monoclinic Gd4N2Se3 (space group C2/m) by r2SCAN => magnetic moment per atom 0.00 Bohr magnetons per atom